Q: What does RPBE give for adsorbed Cl2 on bare Mo(110) (coverage 0.89 per nm², reacted: split into 2 × Cl (on Mo), 1 Cl-Cl bond opened)?
A: The shortest Cl-Mo bond length between adsorbate and surface is 2.53 Å.